Simulation summary

HSE06 with spin-orbit coupling where it matters, at 300 K predicts that Ag2MgSn2Cl8 [P-1] has a HSE06 density-of-states hole mass mdh of 2.83 m₀.

r²SCAN+rVV10 predicts that CsLa8Au2Ge2As5Te2 [P-3m1] has a shear modulus G of 27 GPa and an E of 70 GPa.